Computed values

| crystal | functional | minimum adsorbate–surface C–Mo distance [Å] | maximum C-C bond length within the adsorbate [Å] |
|---|---|---|---|
| C(C)CHCHCHCH ring adsorbed on Mo(110) | rev-vdW-DF2 | 2.14 | 1.53 |